MgTe (magnesium telluride) (F-43m), point defect Sn_Te, 1 out of 27 by optPBE-vdW => total spin magnetic moment of the cell 1.998 μ_B, largest local magnetic moment (spin contribution) 0.556 μ_B
WMo2S3Te3 (Cm), sheet, 2 layers by r2SCAN+D3(BJ) => cleavage energy 0.65 J m-2
Ca2Pt4Al3Si (P-4m2), neutral Ca vacancy, 30-atom cell, from the pure elements by PET-MAD-S 1.6 (machine-learned potential) => defect formation energy 3.40 eV
Sn6CuAu5 (P-31m) by optPBE-vdW => N(E) within ~0.4 eV of EF 0.366 states/eV per atom
CaZr4Zn5 (P4/mmm), (101) surface, 13.2 Å film by DFT-PBEsol => surface energy 1.73 J m-2
Fe2CrCSn (P4/mmm) by DFT-r2SCAN => N(E) within ~0.4 eV of EF 0.664 states/eV per atom, electron spin polarization in an energy window around EF -29.30 %, largest local magnetic moment (spin contribution) 1.738 μ_B
NiPt2 (I41/amd) by SevenNet-l3i5 (machine-learned potential) => enthalpy of formation -0.06 eV atom⁻¹
SnSi4CGe4 (I-4m2), point defect Si_C×, 50-atom host supercell by BLYP => N(E) within ~0.4 eV of EF 0.149 states/eV per atom
Tl2BeSiTe4 (I-42m), (100)-oriented surface, 8.3 Å thick film by HISS+SOC => computed minimum direct band gap 0.942 eV
NbTaLa2O8 (P2), point defect Zr_La (site 1 of 2), 1 out of 4 by DFT-PBEsol => energy of substitution 2.15 eV
Hf6In5Sb (Cmmm) by DFT-PBEsol => enthalpy of formation -0.23 eV atom⁻¹
HfTe5 (hafnium pentatelluride) (Cm), freestanding sheet, 2L by N12-SX => ionization potential (IP) 4.73 eV